* ThNI (space group P4/nmm, tetragonal): r2SCAN+rVV10 distance to the next valence band 0.00 eV